4H-CSi (P6_3mc), H–Ga defect pair (H_{i}–Ga_{Si}), 4H, Si(k) site, q = -1, S = 1/2, approx. Cs symmetry
functional: r2SCAN on HSE06 geometries
remark: this charge is never the stable one
spin population summed over all C atoms: 0.36 electrons
spin population summed over all Ga atoms: 0.01 electrons
spin population summed over all H atoms: 0.47 electrons
spin population summed over all Si atoms: 0.16 electrons